First-principles data

Within HSE06 hybrid DFT, Sn replacing Si in β-N<sub>4</sub>Si<sub>3</sub> (total magnetic moment 1 μB for q = -1 and 0 μB for q = -2) (remark: one charge is never the lowest (negative U); it has rearranged away from the named sites; one vibration describes it poorly; such values missed their lab check) is found to have a Huang–Rhys factor in charge state -1, starting from the geometry of charge state -2 of 48, an effective harmonic phonon energy of the q = -1 potential energy curve in the -1/-2 configuration coordinate diagram of 23 meV, a Huang–Rhys factor in charge state -2, starting from the geometry of charge state -1 of 150, an effective harmonic phonon energy of the q = -2 potential energy curve in the -1/-2 configuration coordinate diagram of 17 meV and a photoluminescence linewidth at 0 K for recombination of a valence-band hole with the defect in charge state -2 of 0.42 eV.
the reaction Rh(chd)* + O* → Rh* + cyclo[CH(O)CH2CH2CHCHCH]* on Rh(111) (chd: 1,3-cyclohexadiene) was studied in harmonic transition-state theory on r2SCAN+rVV10//rev-vdW-DF2 (remark: the same calculation in rev-vdW-DF2 missed its lab check on barriers; the saddle is only one stage's, and another may be higher; DFT didn't follow the whole path; the slab's lower magnetic state isn't used), where its log10 of the site-normalized forward rate constant in s⁻¹ at unit coverages, 200 °C equals -6.3, its log10 of the site-normalized forward rate constant in s⁻¹ at unit coverages, 300 °C equals -3.2, its log10 of the site-normalized forward rate constant in s⁻¹ at unit coverages, 400 °C equals -1.0 and its log10 of the reverse rate coefficient in s⁻¹ per surface site at 300 °C, for unit coverages of the reacting species equals 3.0.
Within rev-vdW-DF2, CH<sub>2</sub>CCCCH<sub>2</sub> adsorbed on the Co/Si termination of CoSi<sub>2</sub>(110) is found to have a ΔZPVE on adsorption of 0.1 eV, a sum of net atomic Bader charges over the adsorbate of -2.17 e, a work function change upon adsorption at one adsorbate per 1.21 nm² of -0.33 eV and an ω<sub>max</sub> of the adsorbate (harmonic) of 3097 cm-1.
a Ga DB (As_2O back-bonded) near Al<sub>2</sub>O<sub>3</sub>/GaAs(001) with Ga termination (0.5 Å into the GaAs from interface 2, the lower cation-terminated (001) face of GaAs against Al2O3, total charge 0, reaction: Ga• + H2O → Ga-OH + H) was studied in r2SCAN+rVV10 + transition-state theory with a kT/h prefactor (remark: one path at one site in one model; the released atom ends up bonded, not free; the products have a lower arrangement; not checked against measurements), where its log10 of the backward rate constant in s⁻¹, including ZPE correction, at 125 °C equals 7.5 and its log10 of the backward rate constant in s⁻¹, including ZPE correction, at 400 °C equals 9.9.
Within PBEsol ΔSCF on r2SCAN+rVV10 geometries, a surface In atom (bonded to 5 O; 3.6 Å below the adsorbate-free surface's top heavy atom) beside reacted (3-dimethylaminopropyl)dimethylindium (split into C6H15InN (on O) and CH3 (on In)) on clean surface of InGaZnO<sub>4</sub> in the amorphous phase (θ = 0.86 nm⁻²) (remark: its lab check passed, but had no case like this; one small patch, and a learned potential made the glass; other products may be lower) is found to have a XPS chemical shift of In 3d5/2 from the substrate component of -0.02 eV.
the cleavage of one H atom from adsorbed CH<sub>2</sub>NH<sub>2</sub> to form CHNH<sub>2</sub>* and H* on the Sc/Si termination of ScSi(010) (axes chosen so that c < a < b) was studied in harmonic transition-state theory on optB88-vdW//rev-vdW-DF2 (remark: the same calculation in rev-vdW-DF2 missed its lab check on barriers), where its 200 °C forward rate constant, log10(k/s⁻¹) equals -2.3, its 300 °C forward rate constant, log10(k/s⁻¹) equals 0.4, its 400 °C forward rate constant, log10(k/s⁻¹) equals 2.3 and its log10 of the reverse rate coefficient in s⁻¹ per surface site at 300 °C, for unit coverages of the reacting species equals 5.5.
gaseous Ru(OMe)2 (name: dimethoxoruthenium) was studied in ωB97M-V//ωB97X-D3(BJ), where its 2S+1 (ground state) equals 5.
Ti-doped polar orthorhombic ZrO<sub>2</sub> (Pca2₁) with Ti on 6.25% of cation sites (stress-free cell, one SQS of composition Zr<sub>30</sub>Ti<sub>2</sub>O<sub>64</sub>, uniform +P to -P reversal, polar ↔ spacer layers) was studied in HSE06 on r2SCAN+rVV10 geometries (remark: the band's highest image may be no saddle; another path to the same state is lower), where its calculated electronic band gap (at the transition state) equals 5.25 eV.
Within r2SCAN with HSE06 band edges, interstitial Co in InAl7N8 (space group Cm) (an ordered alloy, with chemical potentials relative to the elements of -0.07 eV for Co) (remark: a lower state may be missing; an unsure finite-size correction; not checked against measurements) is found to have a formation energy E<sub>f</sub> of the defect with charge +3 for a Fermi level at the top of the valence band of -0.62 eV.
P42/nmc tetragonal ZrO<sub>2</sub>, Ca on 3.12% of cation sites, compensating O vacancies on 1.56% of O sites (Zr<sub>31</sub>CaO<sub>63</sub> SQS supercell, one configuration, matched to the polar phase's (001) plane at +1% biaxial strain, own lowest-energy orientation) was studied in r2SCAN+rVV10, where its mean BEC of Ca equals 2.54 e, its mean BEC of Zr equals 5.38 e and its mean BEC of O equals -2.69 e.
Within LAK on r2SCAN geometries, a Zn atom (bonded to 4 O at 1.94 to 2.08 Å) in a-In–Ga–Zn–O with cation ratio In:Ga:Zn = 2:1:2 (no defects, quench #4) (remark: such values missed their lab check; a learned potential made the glass) is found to have a ⁶⁷Zn quadrupolar coupling constant C_Q of -25.2 MHz.
An In atom (with a share of the trapped electrons; neighbours O at 2.12, 2.12, 2.23, 2.33 and 2.64 Å; nearest metal In at 2.78 Å; 3.52 Å from the defect) at interstitial H (charge -1; as a hydroxyl; nearest metals Zn at 2.5 Å, Ga at 2.5 Å, Zn at 2.5 Å, In at 2.6 Å and In at 2.8 Å) in amorphous In-Ga-Zn oxide (In:Ga:Zn = 3:1:1) was studied in HSE06 on r2SCAN geometries (remark: such values missed their lab check, which had only other elements; a learned potential made the glass; it may ionize in a larger cell; metals trap two of the electrons, and in HSE06 such forms are almost never as stable as charge +1; includes a lasting rearrangement of the glass), where its C_Q (e²qQ/h) of ¹¹⁵In equals -273 MHz and its electric field gradient asymmetry parameter equals 0.35.
the gas-phase reaction AlH2(OiPr) → AlH2 + OiPr was studied in a collision-limit estimate on ωB97M(2)//PBE0-D3(BJ) (remark: not checked against measurements), where its log10 of an upper bound on the high-pressure rate constant in s⁻¹ at 200 °C equals -35.9, its log10 of an upper bound on the high-pressure rate constant in s⁻¹ at 300 °C equals -26.4 and its log10 of an upper bound on the high-pressure rate constant in s⁻¹ at 400 °C equals -19.7.
C15 HfMo<sub>2</sub> ((110) surface orientation, in-plane transport direction orthogonal to [1-10], no grain boundaries, purely diffuse surface scattering) was studied in r2SCAN + a Boltzmann size-effect model (remark: not checked against measurements; its bulk resistivity comes from a calculation that missed its lab check), where its electrical resistivity as a 5 nm thin film at 295 K equals 25.4 micro-ohm cm, its electrical resistivity as a 10 nm thin film at 295 K equals 18.8 micro-ohm cm and its electrical resistivity as a 20 nm thin film at 295 K equals 15.2 micro-ohm cm.
Within HISS, interstitial Pt in α-quartz O<sub>2</sub>Si (space group P3<sub>2</sub>21, no. 154) (total magnetic moment 1 μB for q = +1 and 0 μB for q = 0) (remark: this method missed its lab check) is found to have a (+/0) CTL above the VBM of 4.59 eV and a donor ionization energy (+/0) of 4.38 eV.
tetragonal Hf<sub>0.5</sub>Zr<sub>0.5</sub>O<sub>2</sub> (P42/nmc) (Hf<sub>16</sub>Zr<sub>16</sub>O<sub>64</sub> SQS supercell, one configuration, matched to the polar phase's (101) plane at -1% biaxial strain, own lowest-energy orientation) was studied in r2SCAN meta-GGA (remark: the same calculation in r2SCAN+rVV10 missed its lab check), where its average low-frequency dielectric constant at constant strain equals 59.5, its static ε<sub>zz</sub> at fixed strain, z along the film normal and the fourfold axis at about 45° to z equals 55.1, its lowest principal clamped static permittivity ε^S equals 17.4, its intermediate principal component of the static permittivity tensor (clamped) equals 73.9 and its largest principal low-frequency dielectric constant, clamped (fixed strain) equals 87.4.
Within r2SCAN+rVV10, the band of the bend of PH bonded to two In and P (the lower in wavenumber of 2 such; 4 modes per cell) on InP(100)-(2×2), ending in P dimers with one H each (cell area 1.4 nm²) is found to have a harmonic wave number of the lowest-energy mode in the band of 560 cm-1 and a harmonic frequency ω of the band's highest-frequency mode of 568 cm-1.
Within r2SCAN + spin-orbit coupling + Boltzmann transport with a constant mean free path, B20 PtAl (space group P213) (r2SCAN structure) (remark: the same calculation in r2SCAN missed its lab check) is found to have an ordinary R<sub>H</sub> (295 K, B → 0) of 18.9 ×10⁻¹⁰ m³/C.
Within ωB97M-V without VV10//ωB97X-D3(BJ), gaseous HCN (name: hydrogen cyanide) is found to have a dipole moment of 3.06 D and an isotropic static electronic polarizability of 2.55 Å3.
Within DLPNO-CCSD(T)/CBS//B3LYP-D4 plus ωB97M-V/SMD solvation, the scission of the Si-N bond of Si(NH<sub>2</sub>)<sub>2</sub>F-NH<sub>2</sub> (a Si3N4 model cluster) by HF<sub>2</sub>⁻ in aqueous solution (microsolvated by 3 extra waters, 1 mol/L etchant, associative route, not the most favorable path found) (remark: this method missed its lab check; ωB97M-V's Si-N barriers are far below those from measured etch rates) is found to have a free energy of activation ΔG<sub>act</sub> (25 °C, max. rise from reactants or any prior minimum) of 47.8 kJ mol⁻¹.
Within DD-r2SCAN, Ti replacing Hf in ordered Hf<sub>0.5</sub>Zr<sub>0.5</sub>O<sub>2</sub> (space group Pc, no. 7) (ordered alloy, ground-state structure in each charge state) (remark: not checked against measurements) is found to have an Ω<sub>rel</sub> at q = 0 of -4.0 Å3, a rate of change of formation energy with (001) in-plane biaxial tensile strain at charge 0 of 79 meV/% and a ∂E<sub>form</sub>/∂ε for [100] uniaxial loading with free lateral relaxation, tensile strain positive, charge 0 of 9 meV/%.
Within DFT-LDA, a superlattice built from repeated rutile TiO<sub>2</sub>/SiO<sub>2</sub> (100) bilayers (2 and 2 cation planes in turn, stress-free, space group Pmn21, the ideal rutile cell's axes) (remark: the same calculation in PBEsol on the r2SCAN+rVV10 structure missed its lab check) is found to have an electronic dielectric constant along a of 5.04, an ε<sub>∞</sub> (E ∥ b) of 5.14 and an optical-frequency dielectric constant for E ∥ c of 6.55.
Within rev-vdW-DF2, H_ad on the Al-terminated RuAl(100) slab already carrying 20.5 O adatoms per nm² (surface cell area 1.07 nm²) (remark: this method missed its lab check on clean surfaces; the surface itself rearranges; an adsorbed state may be short-lived; the layer has a lower arrangement that the search missed; may include a further rebuilding of the surface) is found to have an E<sub>form</sub> (ref. H<sub>2</sub>(g)) of -0.60 eV and a shift in adsorption energy vs. the clean surface (positive if weaker) of -0.41 eV.
Zr replacing Ga at the 180° (10-10) DW in wurtzite-phase GaN (IDB* zigzag inversion boundary, net charge +1 on the defect, defect density on the wall 1 per 99 Å²) was studied in LDA on r2SCAN+rVV10 geometries (remark: not checked against measurements; uncorrected for its images' field, which can attract the wall), where its defect–domain-wall binding energy (positive = attractive) equals 0.095 eV and its defect energy offset between the two domains, magnitude equals 0.000 eV.
Glide on (111) with slip vector 1/2[1-10] in AlP (space group F-43m, no. 216) (cut between bilayers, i.e. shuffle set) was studied in HSE06 on r2SCAN geometries (remark: not checked against measurements), where its γ<sub>us</sub> (normal relaxation only) equals 1396 mJ/m².
an unsaturated bond on a Ga atom bonded to three N atoms, close to the interface of Si<sub>3</sub>N<sub>4</sub> on the polar faces of Al<sub>0.25</sub>Ga<sub>0.75</sub>N (0.6 Å into the Al0.25Ga0.75N from interface 1, the metal face, (0001), of Al0.25Ga0.75N against Si3N4, total charge 0, reaction: Ga-H + HF → Ga-F + H2) was studied in r2SCAN meta-GGA (remark: one path at one site in one model; the bonds that change differ from those named; the start was held apart, and is no minimum; not checked against measurements), where its E<sub>rel</sub> of the initial state (ref. charge-neutral passivated site alone and free HF) equals 1.87 eV.
Within transition-state theory on rev-vdW-DF2//r2SCAN+rVV10, the reaction [C2H3O2]* + MoCl5 → Cl* + [C2H3O2]MoCl4* at a full inhibitor layer of acetic acid (bound by AcOH + OH* → C2H3O2* + H2O; 5.6 per nm²) on Cu2O(100) with 5.6 bridging OH per nm² (a model of copper's native oxide) (1.43 nm² cell, gas at 10 Pa) (remark: not checked against measurements; from a constrained structure, not a true saddle; its electronic state is in doubt; the top may be a constrained point on the way into the layer; with estimated vibrations) is found to have an E<sub>a</sub>(from adsorbed state, 400 °C) in the Arrhenius rate law of 0.67 eV, a log10 k<sub>fwd</sub> (k<sub>fwd</sub> in s⁻¹, adsorbed reactant) at 400 °C of 7.5, a log10 of the backward rate constant (s⁻¹) at 400 °C of 9.2 and a log₁₀ of the forward reaction rate per surface site (s⁻¹) at 400 °C, back reaction ignored of -0.7.
The reaction [C4H4N]* + HfCl4 → Cl* + [C4H4N]HfCl3 at a full inhibitor layer of pyrrole (bound by pyrrole + OH* → C4H4N* + H2O; 3.3 per nm²), less one molecule per cell, on non-crystalline HfO<sub>2</sub> with 6.7 surface OH groups per square nanometer (1.19 nm² supercell, gas pressure 10 Pa) was studied in transition-state theory on r2SCAN+rVV10 (remark: not checked against measurements; from a constrained structure, not a true saddle; one patch of a glass that a learned potential made; the products lie above the transition state; with estimated vibrations), where its E<sub>a</sub>(from adsorbed state, 250 °C) in the Arrhenius rate law equals 1.36 eV, its log10 of the prefactor of the reaction from the adsorbed state in s⁻¹ at 250 °C equals 13.1, its log10 k<sub>fwd</sub> (k<sub>fwd</sub> in s⁻¹, adsorbed reactant) at 250 °C equals 0.0 and its log10 of the reactive sticking probability at 250 °C equals 0.0.
NbRh3 (space group Pm-3m) (r2SCAN structure) was studied in HSE06 hybrid DFT, where its G/A (ballistic) across (001) equals 0.714 ×10¹⁵ S/m², its G/A (ballistic) across (110) equals 0.692 ×10¹⁵ S/m² and its G/A (ballistic) across (111) equals 0.697 ×10¹⁵ S/m².
Within r2SCAN+rVV10//rev-vdW-DF2, Ni(dmap) adsorbed on Ni/Si-terminated NiSi(010) (axes b < a < c) (dmap: 1-dimethylamino-2-propoxide) (remark: the same calculation in rev-vdW-DF2 missed its lab check) is found to have a ΔE<sub>f</sub> (vs. Ni(s), CH<sub>4</sub>(g), H<sub>2</sub>O(g), NH<sub>3</sub>(g), H<sub>2</sub>(g)) of 1.85 eV.
Y replacing Ga in AsGa (electrically neutral) was studied in GGA-PBEsol (remark: from a small supercell, whose images affect the defect strongly), where its isotropic on-site force constant of Y equals 9.8 eV/Å².
Within r2SCAN+rVV10 on rescaled rev-vdW-DF2 geometries, the IrAl(110) slab with one Zr atom substituted at the Ir site 0.3 Å below its Al/Ir-terminated surface (remark: the same calculation in rev-vdW-DF2 missed its lab check on pure metals) is found to have a formation energy of substitutional Zr on the Ir site (referenced to the elemental solids) of 0.12 eV and a segregation energy relative to the equivalent site 4.4 Å below the surface (negative if this site is favored) of -2.37 eV.